First-principles data

HSE06 + Boltzmann transport with a constant mean free path predicts that hexagonal Cs7 O1 (space group P-6m2) (r2SCAN-relaxed structure) (remark: the same calculation in r2SCAN missed its lab check) has an apparent charge-carrier density from the modulus of the mean Hall constant at 295 K of 0.524 ×10²² cm⁻³ and a μ$_{H}$/λ at 295 K (mean free path λ in nm) of 1.83 cm²/(V s).
transition-state theory on optB88-vdW//r²SCAN+rVV10 gives the reaction [S]* + HfCl4 → Cl* + [S]HfCl3* at a full inhibitor layer of butanethiol (bound by BuSH → C4H9* + S* + ½ H2; 2.7 per nm²) on W(110) (clean surface) (10 Pa gas pressure, 1.48 nm² cell) (remark: not checked against measurements; an unconfirmed saddle; the top may be a constrained point on the way into the layer; with estimated vibrations) a decadic logarithm of the rate coefficient in s⁻¹ for reaction out of the adsorbed state at 250 °C of 8.8.